Computed values

Calculations on W6MoN7 [P-6m2] (+3% biaxial strain in the (11-20) plane, other dimensions held) with CHGNet 0.3.0 (machine-learned potential) yield an energy relative to the unstrained structure of 40.48 meV per atom and a mean in-plane normal stress in the tension-positive convention of 16.87 GPa.

With DFT-PBEsol, we obtain for the copper oxide CuO [P4_2/mmc] a density of states within about 0.2 eV of the Fermi energy of 0.544 states/eV per atom and a ⟨v_F⟩ of 3.029 10⁵ m/s.